Relaxed structures from a DFT study of an SnS-type monolayer of SnS; at +2% strain along the armchair axis with the other axis held

They can include metastable forms, forms that only their symmetry keeps from distorting, and reference structures, such as a clean host or a free molecule. Many lattices were held, and may come from another functional.

A free-standing sheet (2 S and 2 Sn atoms), relaxed in r2SCAN+rVV10:
4
Lattice="4.4226 0 0 0 3.9647 0 0 0 17" pbc="T T F"
S 1.1 0 6.924
Sn 2.605 1.982 7.661
Sn 0.009 0 9.339
S 1.513 1.982 10.076

A free-standing sheet (2 S and 2 Sn atoms), relaxed in r2SCAN:
4
Lattice="4.5745 0 0 0 3.9464 0 0 0 17" pbc="T T F"
S 1.162 0 6.933
Sn 2.672 1.973 7.692
Sn 0.031 0 9.308
S 1.541 1.973 10.067

A free-standing sheet (2 S and 2 Sn atoms), relaxed in PBEsol:
4
Lattice="4.1697 0 0 0 4.0447 0 0 0 17" pbc="T T F"
S 0.978 0 6.924
Sn 2.488 2.022 7.596
Sn 4.146 0 9.404
S 1.486 2.022 10.076

A free-standing sheet (2 S and 2 Sn atoms), relaxed in LDA:
4
Lattice="4.1084 0 0 0 4.0012 0 0 0 17" pbc="T T F"
S 0.946 0 6.938
Sn 2.467 2.001 7.579
Sn 4.069 0 9.421
S 1.482 2.001 10.062
